crystal; space group; theory; result
monoclinic Rb₂CeSc₂S₆; C2/m; r2SCAN+rVV10; "rms displacement along one axis at 298 K (Rb) 0.139 Å; rms displacement along one axis at 298 K (Ce) 0.091 Å; rms displacement along one axis at 298 K (Sc) 0.096 Å; rms displacement along one axis at 298 K (S) 0.100 Å"
NaLuSiO4; Pnma; r²SCAN; "rms displacement along one axis at 298 K (Na) 0.103 Å; rms displacement along one axis at 298 K (Lu) 0.064 Å; rms displacement along one axis at 298 K (Si) 0.065 Å; rms displacement along one axis at 298 K (O) 0.082 Å"